- H2S adsorbed on α-quartz SiO2(0001) with 9.7 × 10¹⁴ geminal silanols per cm², molecularly adsorbed at 0.70 per nm²: r2SCAN+rVV10 adsorbate net charge from Bader analysis 0.02 e, VL shift upon adsorption -0.07 eV
- H2 adsorbed on (211)-oriented rhodium after prior adsorption of 2.2 C₅H₅ groups per nm², cell cross-section 1.78 nm^2: rev-vdW-DF2 (remark: the layer rearranges into a higher form than its reference, and a lower one may exist; it may split as it lands) q_ads (Bader) -0.04 e, work function shift upon adsorption 0.00 eV, maximum harmonic vibrational wavenumber of the adsorbate 2350 cm^-1
- CH3C(O)CC(CH3)O(ads) on Ir(111): rev-vdW-DF2 q_ads (Bader) -0.53 e, ΔWF on adsorption, 1.03 nm² per adsorbate -1.37 eV, maximum harmonic vibrational wavenumber of the adsorbate 3067 cm^-1
- SiF3 adsorbed on Si-terminated NbSi2(10-12): rev-vdW-DF2 q_ads (Bader) -0.40 e, ΔWF on adsorption, 1.53 nm² per adsorbate 0.58 eV, maximum harmonic vibrational wavenumber of the adsorbate 839 cm^-1
- AlHF(ads) on Ru(0001): rev-vdW-DF2 q_ads (Bader) 0.74 e, ΔWF on adsorption, 1.02 nm² per adsorbate 0.44 eV, maximum harmonic vibrational wavenumber of the adsorbate 1728 cm^-1
- C atom adsorbed on the Si-terminated Mo3Si(110) surface: rev-vdW-DF2 q_ads (Bader) -1.45 e, ΔWF on adsorption, 1.35 nm² per adsorbate 0.06 eV, maximum harmonic vibrational wavenumber of the adsorbate 622 cm^-1
- CH3CCHCCH adsorbed on Sc/Si-terminated ScSi(010) (axes c < a < b): rev-vdW-DF2 q_ads (Bader) -2.71 e, ΔWF on adsorption, 1.16 nm² per adsorbate 0.22 eV, maximum harmonic vibrational wavenumber of the adsorbate 2970 cm^-1
- c-CCCCCH(O)CH/Mo(110): rev-vdW-DF2 q_ads (Bader) -2.69 e, ΔWF on adsorption, 1.12 nm² per adsorbate -0.25 eV, maximum harmonic vibrational wavenumber of the adsorbate 2976 cm^-1
- CH3N(CH2)CH2 adsorbed on the Al/Rh termination of RhAl(110): rev-vdW-DF2 q_ads (Bader) -0.62 e, ΔWF on adsorption, 1.01 nm² per adsorbate -0.75 eV, maximum harmonic vibrational wavenumber of the adsorbate 3021 cm^-1
- CH3NH(ads) on Cu(111): rev-vdW-DF2 q_ads (Bader) -0.38 e, ΔWF on adsorption, 0.9 nm² per adsorbate -0.52 eV, maximum harmonic vibrational wavenumber of the adsorbate 3345 cm^-1
- OH at the CH3-terminated Si(111) surface, one CH3 per topmost Si, molecularly adsorbed at 0.87 per nm²: r2SCAN+rVV10 (remark: a bond of the surface opens; some Bader basins are ill defined) adsorbate net charge from Bader analysis -0.86 e
- Ti(CH3NCH2)(N(CH3)2) adsorbed on Si-terminated C49-TiSi2(021) (axes a < c < b): rev-vdW-DF2 q_ads (Bader) -0.41 e, ΔWF on adsorption, 1.36 nm² per adsorbate -0.97 eV, maximum harmonic vibrational wavenumber of the adsorbate 3003 cm^-1